## GaN, N self-interstitial adjacent to a Fe substitutional on Ga, charge +1, spin 5/2, about C1 symmetry, nucleus: N with 1 N at 1.25 Å, 2 Ga at 2.01 to 2.09 Å and 1 Fe at 2.03 Å, part of the defect, 2.03 Å from the atom with the most spin
r2SCAN on HSE06 geometries results
remark: a state with opposed spins is lower; not HSE06's ground state; in a test radical the isotropic part was over 25% off the all-electron value
¹⁴N Fermi contact hyperfine constant: 3.91 MHz
¹⁴N anisotropic hyperfine constant b (A∥ = a + 2b): 3.37 MHz

## hafnon (HfSiO$_4$), Mn substitutional on Hf, charge 0, spin 3/2, about C2v symmetry, nucleus: O with 1 Si at 1.65 Å, 1 Mn at 1.92 Å and 1 Hf at 2.37 Å, 1.92 Å from the atom with the most spin, mean of 2 alike
PBEsol on HSE06 geometries results
Fermi contact hyperfine coupling a$_{iso}$ of ¹⁷O: 1.66 MHz
anisotropic ¹⁷O hyperfine coupling constant b (A∥ = a + 2b): 2.57 MHz
oxygen-17 quadrupole coupling constant (QCC): -4.75 MHz
Voronoi spin population of the atom: 0.037 electrons

## clean (101) face of TiO$_2$ in the anatase structure, O atom (bonded to Ru, and to Ti of the surface; one of 2 alike) of intact adsorbed RuO4, coverage 0.86 per nm²
PBEsol ΔSCF on r2SCAN+rVV10 geometries results
remark: its lab check passed, but had no case like this; less sure, as electrons probably drifted into a level that the hole pulls down
O 1s core ionization energy (relative to the vacuum level of the surface with no adsorbate, calibrated using one experimental peak): 537.99 eV
ΔE$_B$(O 1s) relative to the substrate line: 2.32 eV

## alpha-Fe, substitutional Cr impurity
RPBE results
local magnetic moment on the solute atom: -1.9 μ_B
difference in total spin moment between the defective and perfect supercells, M(defect) − M(perfect): -2.5 μ_B

## InGaZnO4, recoiling O atom, layered, Ga/Zn-ordered structure, axes b < a < c, bonded to 1 Ga and 3 In, 182-atom cell at 0 K, kicked about 3° off [100], 62° from pointing at a bonded neighbour, on a line that passes 0.9 Å from the In atom 3.9 Å ahead, one trajectory after a recoil of 14.3 eV
RPBE on r2SCAN geometries results
remark: not checked against measurements; may be off, as a trajectory didn't conserve energy well; may depend on the k-points and the cell's size
trajectory's peak potential energy above that of the defect-free crystal: 10.64 eV

## I-adsorbed Rh(100) (θ = 7.0 I/nm², initially adsorbate-free surface), 1.15 nm² cell
RPBE//r2SCAN+rVV10 results
remark: r2SCAN+rVV10 missed its lab check on level shifts; r2SCAN+rVV10's magnetism here may be an artefact
Φ: 3.60 eV
work function shift with respect to the unmodified surface: -1.32 eV

## initially bare amorphous HfO2, then modified (added HBr: 0.8 per nm²), recoil ejection of Br from the surface, kick along the outward normal to the Br atom, which has 1 Br-Hf bond to the surface and is outermost, 1.19 nm² cell at 0 K, one trajectory after a recoil of 5.534 eV
r2SCAN molecular dynamics results
remark: the fragment may still share charge with the slab where its flight was stopped; a learned potential made the glass
ΔE$_{pot}$ at 14.8 fs: 0.66 eV
ΔE$_{pot}$ at 29.8 fs: 1.52 eV
ΔE$_{pot}$ at 47.8 fs: 2.31 eV
ΔE$_{pot}$ at 65.8 fs: 2.85 eV
ΔE$_{pot}$ at 86.8 fs: 3.28 eV
ΔE$_{pot}$ at 110.8 fs: 3.61 eV

## CdMg$_3$Te$_4$ (space group P$\bar{4}$3m), interstitial Cu atom, an ordered alloy
DD-RSH-CAM results
nearest-neighbour Cu–Te distance, charge state +1: 2.73 Å
nearest-neighbour Cu–Cd distance, charge state -1: 2.54 Å

## reaction Al(N(CH3)2)2(acac)* → Al(N(CH3)2)(acac)* + N(CH3)2* on Al/Cu-terminated η2-CuAl(001) (axes b < c < a), acac: acetylacetonate
rev-vdW-DF2 results
remark: this method puts whole depositions too far uphill
reaction energy at infinite separation of the adsorbed species: -0.15 eV

## H interstitial in amorphous In-Sn-O (In:Sn = 9:1), 153-atom sample no. 3, Fermi level at the conduction band minimum, against ½H2
HISS results
remark: a learned potential made the glass; the activation energy is too high, to judge by measurements on In-Ga-Zn oxides
formation plus migration energy for long-range diffusion, from the lowest-energy site, charge state +1: 0.19 eV

## amorphous Ga-Zn oxide (Ga:Zn = 2:1), O atom (bonded to 2 Ga and 1 Zn; 2.66 Å from the defect) at interstitial H (charge +1; as a hydroxyl; nearest metals Zn at 2.4 Å, Ga at 2.5 Å, Ga at 2.8 Å, Ga at 2.8 Å and Ga at 2.9 Å)
HSE06 on r2SCAN geometries results
remark: such values missed their lab check; a learned potential made the glass; includes a lasting rearrangement of the glass; the sign means little, as η is near 1
nuclear quadrupole coupling constant C_Q of ¹⁷O: 5.08 MHz

## amorphous oxide of In and Ga in the atomic ratio 1:1, O atom (of those within 4 Å) whose 1s level changes most at an O vacancy (charge 0)
LAK with a full core hole on r2SCAN geometries results
remark: such values missed their lab check; a learned potential made the glass; some sites may ionize in a larger cell; some sites aren't minima in HSE06; some sites include a lasting rearrangement of the glass
edge-onset shift of the O K-edge X-ray absorption, same atom with versus without the defect, mean over 5 sites bonded to 3 Ga: -0.23 eV
chemical shift of the O K-edge NEXAFS onset from the same atom's defect-free value, mean across the 11 sites with 2 In and 1 Ga in the first coordination shell: -0.44 eV
chemical shift of the O K-edge NEXAFS onset from the same atom's defect-free value, mean across the 3 sites with 2 In and 2 Ga in the first coordination shell: -0.56 eV
edge-onset shift of the O K-edge X-ray absorption, same atom with versus without the defect, mean over 3 sites bonded to 3 In: -0.25 eV
chemical shift of the O K-edge NEXAFS onset from the same atom's defect-free value, mean across the 3 sites with 3 In and 1 Ga in the first coordination shell: -0.30 eV
chemical shift of the O K-edge NEXAFS onset from the same atom's defect-free value, mean across the 5 sites with 1 In and 2 Ga in the first coordination shell: -0.09 eV

## amorphous In-Zn oxide (In:Zn = 1:5), O atom (bonded to 4 Zn at 1.96 to 2.04 Å) (the higher in coupling of 2 such), defect-free, quenched sample 5
HSE06 on r2SCAN geometries results
remark: such values missed their lab check; a learned potential made the glass
nuclear quadrupole coupling constant C_Q of ¹⁷O: -2.62 MHz

## hexafluorobutadiene adsorbed on fluorinated bixbyite Y2O3(111), with 3.1 bridging F per nm², coverage 0.52 per nm², reacted: split into C4F4 (on O and Y) and 2 × F (on Y), 2 C-F bonds opened
HSE06-D3//r2SCAN+rVV10 results
remark: not checked against measurements; other products may be lower
ΔE$_{ads}$, reactive, from the gas phase (exothermic < 0): -3.40 eV

## ZrO$_2$ in the tetragonal P42/nmc structure with S substituted on 3.12% of the anion sites, stress-free, Zr32O62S2 cell
HSE06 on r2SCAN+rVV10 geometries results
remark: not checked against measurements; the tetragonal cell is distorted, and is tetragonal only on average
calculated band-gap energy (counting any defect levels): 4.04 eV

## fluorine-terminated germanium (111) with one Ge-F bond per top-layer atom, etch step (*Ge)GeF3 + H2O(g) → *GeH + GeF3(OH)(g) (H2O breaking the last Ge-Ge back bond; once the site has reacted with 2 F2), 1.25 nm² cell
transition-state theory on RPBE//r2SCAN+rVV10 results
remark: r2SCAN+rVV10 missed its lab check on barriers; a higher saddle may lie on the way; an adsorbed atom starts beneath the surface; other bonds change too
log10 reaction rate (s⁻¹ per free site, from gas, 1 Torr, 25 °C): -4.5
log10 reaction rate (s⁻¹ per free site, from gas, 1 Torr, 250 °C): -1.7
log10 reaction rate (s⁻¹ per free site, from gas, 1 Torr, 600 °C): -0.2